Simulation summary

formula, space group, case, functional, result
Ti3NbGe2, Pmm2, compare: mixture, BEEF-vdW, BEEF-vdW formation energy -0.570 eV atom⁻¹; formation energy uncertainty from the BEEF-vdW ensemble 0.105 eV atom⁻¹; ensemble uncertainty of the reaction energy for formation from the competing phases 16 meV per atom; share of ensemble functionals that energetically favor it over the mixture of competing phases 47 %
orthorhombic LaFe5P3, Pnma, (100) surface plane, DFT (r2SCAN), E_surf 1.36 J m⁻²
tetragonal CuInGe2P4, P-42c, -, r²SCAN+rVV10, D_calc 4.54 g/cm^3; energy above the convex hull of competing phases 29 meV per atom; cohesive energy (E_coh) 3.80 eV atom⁻¹; DOS at EF 0.00 per eV per atom
cubic Na3CrF4, Pm-3m, -, r²SCAN+U, site magnetic moment (max.) 3.97 μ_B; volume magnetization μ0M 0.57 T; absolute spin polarisation at the Fermi level 95 %
InAlF4, P4/mbm, -, hybrid DFT (HSE06), "calculated smallest direct band-gap energy Eg,dir 4.01 eV"
monoclinic Ta2MoO7, P2_1/c, -, r²SCAN+U+rVV10, D_calc 8.08 g/cm^3; energy above the convex hull of competing phases 5 meV per atom; DOS at EF 0.02 per eV per atom
Ti4GeSi7, I212121, -, DFT (r2SCAN), calculated energy gap 0.00 eV
trigonal Cd2NiO3, P-3m1, -, r²SCAN+U, D_calc 7.87 g/cm^3; energy above the convex hull of competing phases 59 meV per atom
CuNiF7, C2/c, -, DFT (r2SCAN), G-modulus 31 GPa; E 74 GPa
Mg4Ga6Te13, I-43m, -, r²SCANh, ΔHf -0.53 eV atom⁻¹
tetragonal VMn4H5, I4/m, "double counting: fixed, bands: r2scan, kelvin: 600", "r²SCAN+DMFT at 600 K with a fixed double counting, paramagnetic", energy gap from paramagnetic DMFT 0.0 eV; largest persistent on-site moment along one axis in the paramagnetic DMFT solution 1.47 μ_B; maximum instantaneous local moment along a single axis (DMFT) 2.46 μ_B
Sr2N2S, P42/mmc, -, DFT (r2SCAN), D_calc 3.83 g/cm^3; energy above the convex hull of competing phases 24 meV per atom; cohesive energy (E_coh) 4.58 eV atom⁻¹
monoclinic MoNi4P, C2/m, -, DFT (r2SCAN), volume 11.4 Å³ per atom
triclinic Co2BPSe6, P-1, -, r²SCAN+rVV10, volume 18.8 Å³ per atom
cubic Cs7LiSn8, Pa-3, -, DFT (r2SCAN), D_calc 4.10 g/cm^3; energy above the convex hull of competing phases -4 meV per atom; cohesive energy (E_coh) 2.43 eV atom⁻¹
rhombohedral Be9Al2SiC7, R3m, -, r²SCAN+rVV10, volume 8.0 Å³ per atom
monoclinic Ag2GaBO4, Pc, -, DFT (r2SCAN), "calculated smallest direct band-gap energy Eg,dir 1.21 eV"
monoclinic MnGeSi2N5, P2_1/m, -, r²SCAN+rVV10, volume 11.1 Å³ per atom
rhombohedral Hf3W2Tc4Zn, R3m, -, DFT (r2SCAN), D_calc 13.36 g/cm^3; energy above the convex hull of competing phases 157 meV per atom; cohesive energy (E_coh) 6.38 eV atom⁻¹; DOS at EF 0.75 per eV per atom
monoclinic Sn3O5Te, P2_1, -, r²SCAN+rVV10, ΔHf -1.63 eV atom⁻¹
cubic LuScVFe3, P2_13, -, DFT (r2SCAN), D_calc 7.54 g/cm^3; energy above the convex hull of competing phases 14 meV per atom; cohesive energy (E_coh) 4.61 eV atom⁻¹; DOS at EF 0.38 per eV per atom
rhombohedral Mn2FeRuO6, R3, -, r²SCAN+U, volume 10.7 Å³ per atom
cubic MgSe, Fm-3m, -, DD-RSH-CAM with spin-orbit coupling, calculated DD-RSH-CAM Eg(min. direct) − Eg(fundamental) 0.00 eV
cubic LiTaIrAl, F-43m, -, DFT (r2SCAN), ΔHf -0.75 eV atom⁻¹
hexagonal CuMnSc2O5, P-6m2, -, r²SCAN+U, D_calc 4.45 g/cm^3; energy above the convex hull of competing phases 40 meV per atom
orthorhombic LuMg2H7, C222_1, treated as non-magnetic, r²SCAN+rVV10, volume 9.4 Å³ per atom
cubic HgBeO2, I2_13, -, r²SCAN+rVV10, ΔHf -1.49 eV atom⁻¹
LiAlB4C4, Cmce, -, DFT (r2SCAN), net spin moment 0.00 Bohr magnetons per atom
rhombohedral Fe8Si, R-3, (0001) surface plane, DFT (r2SCAN), work function 3.74 eV
trigonal CuInO, P-3, -, DFT (r2SCAN), D_calc 7.66 g/cm^3; energy above the convex hull of competing phases 140 meV per atom; cohesive energy (E_coh) 3.95 eV atom⁻¹; DOS at EF 0.23 per eV per atom
orthorhombic Zn2(CO3)S, Pccn, -, r²SCAN+rVV10, D_calc 3.79 g/cm^3; energy above the convex hull of competing phases 80 meV per atom; cohesive energy (E_coh) 4.60 eV atom⁻¹
hexagonal MgW2CoP4, P-6m2, -, r²SCAN+rVV10, D_calc 8.23 g/cm^3; energy above the convex hull of competing phases 20 meV per atom; cohesive energy (E_coh) 5.26 eV atom⁻¹; DOS at EF 0.23 per eV per atom